DFT results

Task: estimate the r2SCAN result for wurtzite Al₀.₆₇Sc₀.₃₃N with 12.5% Y on the cation sublattice (cell relaxed to zero stress, single Al₂₆Sc₁₆Y₆N₄₈ SQS, lowest-energy polarization inversion path found with no imposed uniformity, 48 f.u.) (remark: not checked against measurements).
Answer: switching barrier 51.6 meV per formula unit

Q: What does r2SCAN+rVV10 give for w-GaN:Sc with Sc at 50% of cation sites, filling adjacent (0001) cation layers successively (Ga₂₄Sc₂₄N₄₈ cell relaxed to zero stress, P reversal in 48 f.u., lowest-energy path obtained with no constraints imposed) (remark: not checked against measurements)?
A: The switching barrier is 77.1 meV per formula unit.

Task: estimate the LDA result for wurtzite GaN with Mg on 8.33% of the cation sites and Hf on 8.33% of the cation sites (stress-free, one quasi-random Ga40Mg4Hf4N48 cell, uniform polarization reversal through the layered hexagonal structure) (remark: not checked against measurements).
Answer: switching barrier 333.3 meV per formula unit, energy of the reversed state relative to the start, with the dopants left in place 3.3 meV per formula unit and spontaneous polarization (half the charge switched along c) 128.9 μC/cm²

Task: estimate the r2SCAN result for wurtzite-phase GaN ((0001) film with εxx = εyy = 0% in the film plane, all dipoles reversed together via the layered hexagonal structure) (remark: not checked against measurements).
Answer: switching barrier 577.3 meV per formula unit

Task: estimate the HSE06 on r2SCAN+rVV10 geometries result for boron-doped wurtzite AlN, 25% of cation sites, column-ordered along the c direction (Al₃₆B₁₂N₄₈ cell relaxed to zero stress, P reversal in 48 f.u., lowest-energy path obtained with no constraints imposed) (remark: not checked against measurements).
Answer: switching barrier 86.7 meV per formula unit

Q: What does HSE06 on r2SCAN+rVV10 geometries give for o-ZrO₂ (Pca21) with Ge on 12.5% of cation sites in a clustered arrangement (Zr₂₈Ge₄O₆₄ cell, zero applied stress, homogeneous P reversal with polar → spacer and spacer → polar layer transformation) (remark: not checked against measurements)?
A: The switching barrier is 15.9 meV per formula unit.

Q: What does PBEsol give for Ce-alloyed polar Pca2₁ Hf₀.₅Zr₀.₅O₂ with Ce on 6.25% of cation sites (film orientation (111), biaxial strain +3%, one Hf₁₅Zr₁₅Ce₂O₆₄ SQS, switching path: uniform, via Pbcm, oxygen through the cation planes) (remark: not checked against measurements)?
A: The switching barrier is 169.4 meV per formula unit, the energy of the reversed state relative to the start, with the dopants left in place is -9.9 meV per formula unit and the spontaneous polarization (half the charge switched along c) is 75.9 μC/cm².

Q: What does LDA give for Pca2₁ HfO₂ with Ga on 12.5% and Ta on 12.5% of the cation sites (stress-free, one Hf₂₄Ga₄Ta₄O₆₄ SQS, homogeneous ferroelectric reversal, oxygen shifting across the cation planes via the Pbcm phase) (remark: not checked against measurements)?
A: The switching barrier is 139.5 meV per formula unit, the energy of the reversed state relative to the start, with the dopants left in place is 2.4 meV per formula unit and the spontaneous polarization (half the charge switched along c) is 76.1 μC/cm².

Task: estimate the HSE06 on r2SCAN+rVV10 geometries result for polar orthorhombic (Pca21) ZrO2 with Sc on 6.25% of the cation sites and compensating vacancies on 1.56% of the O sites ((001) film at -3% biaxial strain, one quasi-random Zr30Sc2O63 cell, uniform polarization reversal through the tetragonal structure) (remark: not checked against measurements).
Answer: switching barrier 29.4 meV per formula unit

Q: What does LDA give for La–Si co-doped polar o-phase ZrO₂ (Pca2_1) with La on 6.25% and Si on 3.12% of cation sites, compensated by vacancies on 1.56% of O sites (stress-free, one Zr₂₉La₂SiO₆₃ SQS, homogeneous ferroelectric reversal, oxygen shifting across the cation planes via the Pbcm phase) (remark: not checked against measurements)?
A: The switching barrier is 118.7 meV per formula unit, the energy of the reversed state relative to the start, with the dopants left in place is 29.1 meV per formula unit and the spontaneous polarization (half the charge switched along c) is 74.3 μC/cm².

Task: estimate the r2SCAN+rVV10 result for polar orthorhombic (Pca21) ZrO2 with Ca on 3.12% of the cation sites, compensating vacancies on 1.56% of the O sites and uncompensated vacancies on 1.56% of the O sites (stress-free, one quasi-random Zr31CaO62 cell, lowest unconstrained path found for polarization reversal in 32 formula units) (remark: not checked against measurements; a path that begins at a vacancy wasn't tried).
Answer: switching barrier 30.6 meV per formula unit

Q: What does r2SCAN give for polar orthorhombic (Pca21) HfO2 with Sr on 3.12% of the cation sites and compensating vacancies on 1.56% of the O sites ((111) film at +1% biaxial strain, one quasi-random Hf31SrO63 cell, lowest unconstrained path found for polarization reversal in 32 formula units) (remark: not checked against measurements)?
A: The switching barrier is 52.6 meV per formula unit.

Task: estimate the PBEsol result for Pca2₁ Hf₀.₅Zr₀.₅O₂ with Sc on 6.25% and Ta on 6.25% of the cation sites (stress-free, one Hf₁₄Zr₁₄Sc₂Ta₂O₆₄ SQS, homogeneous ferroelectric reversal, oxygen shifting across the cation planes via the Pbcm phase) (remark: not checked against measurements).
Answer: switching barrier 147.4 meV per formula unit, energy of the reversed state relative to the start, with the dopants left in place 0.7 meV per formula unit and spontaneous polarization (half the charge switched along c) 67.3 μC/cm²

Q: What does LDA give for wurtzite AlN with Cr on 4.17% of the cation sites (stress-free, one quasi-random Al46Cr2N48 cell, uniform polarization reversal through the layered hexagonal structure) (remark: not checked against measurements)?
A: The switching barrier is 161.1 meV per formula unit and the energy of the reversed state relative to the start, with the dopants left in place is 0.0 meV per formula unit.

Task: estimate the r2SCAN result for Ti-alloyed polar Pca2₁ ZrO₂ with Ti on 6.25% of cation sites ((111) thin film, +2% epitaxial strain, one Zr₃₀Ti₂O₆₄ SQS supercell, lowest unconstrained path found for ferroelectric switching of 32 f.u.) (remark: not checked against measurements).
Answer: switching barrier 10.9 meV per formula unit

Task: estimate the HSE06 on r2SCAN+rVV10 geometries result for wurtzite GaN with Sc on 41.7% of the cation sites, with the dopants confined to every second basal plane (stress-free, Ga28Sc20N48 cell, uniform polarization reversal through the layered hexagonal structure) (remark: not checked against measurements).
Answer: switching barrier 160.3 meV per formula unit

Q: What does LDA give for Ca-Si co-doped wurtzite AlN with 8.33% Ca and 8.33% Si on the cation sites ((0001) film with εxx = εyy = -1% in the film plane, one Al₄₀Ca₄Si₄N₄₈ SQS supercell, all dipoles reversed together via the layered hexagonal structure) (remark: not checked against measurements)?
A: The switching barrier is 508.9 meV per formula unit, the energy of the reversed state relative to the start, with the dopants left in place is 1.5 meV per formula unit and the spontaneous polarization (half the charge switched along c) is 138.8 μC/cm².

Q: What does r2SCAN+rVV10 give for ZrO₂ (polar orthorhombic Pca2₁) doped with Mg on 3.12% of the cation sublattice and charge-balanced by vacancies on 1.56% of O sites ((001) epitaxial film, biaxial strain of -1%, alloy modelled by one Zr₃₁MgO₆₃ SQS, spatially uniform switching where the spacer layers turn polar and the polar layers turn into spacers) (remark: not checked against measurements)?
A: The switching barrier is 44.4 meV per formula unit, the energy of the reversed state relative to the start, with the dopants left in place is 22.1 meV per formula unit and the spontaneous polarization (half the charge switched along c) is 53.0 μC/cm².

Task: estimate the PBEsol result for Gd–Sc co-doped polar o-phase Hf₀.₅Zr₀.₅O₂ (Pca2_1) with Gd on 6.25% and Sc on 6.25% of cation sites, compensated by vacancies on 3.12% of O sites (stress-free, one Hf₁₄Zr₁₄Gd₂Sc₂O₆₂ SQS, homogeneous ferroelectric reversal, oxygen shifting across the cation planes via the Pbcm phase) (remark: not checked against measurements; the polar phase is strongly distorted).
Answer: switching barrier 158.9 meV per formula unit, energy of the reversed state relative to the start, with the dopants left in place 31.6 meV per formula unit and spontaneous polarization (half the charge switched along c) 72.8 μC/cm²

Task: estimate the r2SCAN+rVV10 result for wurtzite AlN with 8.33% Gd on the cation sublattice ((0001) thin film, +2% epitaxial strain, one Al₄₄Gd₄N₄₈ SQS supercell, lowest unconstrained path found for ferroelectric switching of 48 f.u.) (remark: not checked against measurements).
Answer: switching barrier 67.3 meV per formula unit

Q: What does r2SCAN give for ZrO₂ (polar orthorhombic Pca2₁) doped with Fe on 12.5% of the cation sublattice and charge-balanced by vacancies on 3.12% of O sites (stress-free, one Zr₂₈Fe₄O₆₂ SQS, homogeneous ferroelectric reversal, oxygen shifting across the cation planes via the Pbcm phase) (remark: not checked against measurements; includes an atom's hop to another site; an electronic state is unsure)?
A: The switching barrier is 134.1 meV per formula unit, the energy of the reversed state relative to the start, with the dopants left in place is 22.2 meV per formula unit and the spontaneous polarization (half the charge switched along c) is 74.3 μC/cm².

Task: estimate the PBEsol result for wurtzite GaN with Y on 8.33% of the cation sites ((0001) film at 0% biaxial strain, one quasi-random Ga44Y4N48 cell, lowest unconstrained path found for polarization reversal in 48 formula units) (remark: not checked against measurements).
Answer: switching barrier 95.8 meV per formula unit

Task: estimate the PBEsol result for ZrO₂ (polar orthorhombic Pca2₁) doped with Ba on 3.12% of the cation sublattice and charge-balanced by vacancies on 1.56% of O sites ((001) epitaxial film, biaxial strain of -1%, alloy modelled by one Zr₃₁BaO₆₃ SQS, spatially uniform switching where the spacer layers turn polar and the polar layers turn into spacers) (remark: not checked against measurements).
Answer: switching barrier 56.0 meV per formula unit, energy of the reversed state relative to the start, with the dopants left in place 31.1 meV per formula unit and spontaneous polarization (half the charge switched along c) 52.4 μC/cm²

Q: What does r2SCAN+rVV10 give for ZrO₂ (polar orthorhombic Pca2₁) doped with Y on 6.25% of the cation sublattice and charge-balanced by vacancies on 1.56% of O sites (film orientation (111), biaxial strain +1%, one Zr₃₀Y₂O₆₃ SQS, switching path: uniform, via Pbcm, oxygen through the cation planes) (remark: not checked against measurements)?
A: The switching barrier is 141.2 meV per formula unit, the energy of the reversed state relative to the start, with the dopants left in place is 0.0 meV per formula unit, the spontaneous polarization (half the charge switched along c) is 68.1 μC/cm² and the spontaneous polarization (normal to the film) is 39.1 μC/cm².